First-principles data

Compound  Case  Theory  Remark  Stable charge across the gap of In0.5Ga0.5As [e]
As dangling bond (backed by one Al, one Ga and one In) with S in place of the As near the interface of Al2O3 on As-terminated In0.5Ga0.5As(001)  top interface Al2O3/In0.5Ga0.5As(001) with As termination, no. 1, 1.1 Å on the In0.5Ga0.5As side  DFT (r2SCAN)  one site in one model; shallow levels aren't counted  0.00